First-principles data

- CsC8 in Fddd, #70: PBE (remark: doubtful) electronic density of states near the Fermi level (within about 0.4 eV) 0.188 states/eV per atom
- Cs2NaLaCl6 in P4/mmm, #123: r2SCAN (remark: doubtful) mh* (harmonic average over directions) 5.098 mₑ
- Ba3VMn2O9 in R-3m, #166: r2SCAN magnetization M 0.47 μB/atom
- Li7BiO6 in R3: PBEsol volume per atom 9.8 Å3/atom